Computed values

crystal & space group & case & theory & remark & IP [eV] \\
\hline
silver copper fluoride AgCuF6 & R-3, rhombohedral & (11-20) slab, 5.2 Å thick layer & DFT (r2SCAN) & - & 9.33 \\
V2O5 & C2/m & sheet, 2 layers & DFT (LDA) & - & 8.93 \\
bismuth indium telluride BiIn3Te6 & P21/m, monoclinic & ultrathin sheet, 1L & HSE06+D3(BJ) & - & 4.69 \\
rubidium potassium sulfide RbKS & Pnma, orthorhombic & (100) slab, 12.2 Å thick layer & N12-SX & - & 2.88 \\
mercury zinc telluride HgZnTe2 & Pmn21, orthorhombic & (100) slab, 6.6 Å thick layer & hybrid DFT (HSE06) & - & 5.55 \\
Pb3TeO4I2 (010) surface & Amm2, orthorhombic & 5.7 Å thick layer & hybrid DFT (HSE06) & - & 6.93 \\
Ga2AlP2Sb & Cm & (010) surface, 4.0 Å film & hybrid DFT (HSE06) & - & 5.88 \\
Li2TeS3 & P21/c & (001) surface, 7.7 Å film & rMS-RPBEl & - & 5.52 \\
InGaSTe & - & sheet & DFT (LDA) & doubtful & 5.37 \\
TlInF3 & C2/m & (110) surface, 8.4 Å film & hybrid DFT (HSE06) & - & 6.56 \\
WTiO4 & P21 & (001) surface, 10.1 Å film & r2SCAN+rVV10 & - & 6.17 \\
BiAs3S6 & P21/m, monoclinic & ultrathin sheet, 1L & N12 & - & 5.13 \\
magnesium bismuth oxide MgBi2O4 & C2/m, monoclinic & (010) slab, 6.7 Å thick layer & DFT (r2SCAN) & - & 5.55 \\
vanadium chloride VCl3 & R-3, rhombohedral & ultrathin sheet, 2 ML & DFT (r2SCAN) & - & 6.53 \\
beryllium thallium bromide BeTlBr3 & C2/m, monoclinic & (001) slab, 16.3 Å thick layer & GAM & - & 6.43 \\
CoTeMoO6 & P21212, orthorhombic & ultrathin sheet, 2 ML & DFT (r2SCAN) & not the ground state & 6.49 \\
HfS2Br2 & C2/m, monoclinic & ultrathin sheet, 1L & SCAN+rVV10 & - & 6.38 \\
alpha-ThCl4 (001) surface & - & 12.8 Å thick layer & DFT (r2SCAN) & - & 8.72 \\
HgBiAs & - & (11-20) film, about 8 Å thick, with Cd for the outermost Hg & DFT-PBEsol & - & 4.13 \\
magnesium copper phosphide MgCuP & P-62m, hexagonal & (10-10) slab, 21.7 Å thick layer & DFT (r2SCAN) & - & 2.93 \\
Li4OBr2 (100) surface & I4/mmm, tetragonal & 5.8 Å thick layer & HSE12s & - & 6.65 \\
magnesium cadmium selenide MgCd2Se3 & P-3m1, trigonal & (10-10) slab, 6.8 Å thick layer & hybrid DFT (HSE06) & - & 5.10 \\
NaCdPS4 & I-4 & (100) surface, 12.8 Å film & hybrid DFT (HSE06) & - & 6.77 \\
BaTiV2O8 & P-3m1 & (10-10) surface, 14.3 Å film & vdW-DF3-opt1 & - & 7.78 \\